Formula; Symmetry; Functional; Remark; Total magnetic moment per atom [μ_B/atom]
rhombohedral YGeAsTe; R3m; r²SCAN+D4; -; 0.00
monoclinic lithium cadmium aluminum telluride LiCd₂Al₅Te₁₀; C2; r²SCAN+rVV10; -; 0.00
orthorhombic magnesium aluminum boride Mg₂AlB₂; Cmmm; DFT-r2SCAN; -; 0.00
Fe3C-type Pt₃Si; -; DFT-PBEsol; -; 0.00
trigonal hafnium zirconium lead boride Hf₂Zr₂Pb₃B₃; P3m1; DFT-r2SCAN; the magnetic order is undecided; 0.06
triclinic calcium magnesium phosphide CaMgP₈; P1̄; r²SCAN+rVV10; -; 0.00
tetragonal SrLa₂Sb₂Se₃; P4/nmm; r²SCAN+rVV10; -; 0.00
RbSc15O4; P-6m2; DFT-r2SCAN; the magnetic order is undecided; 0.40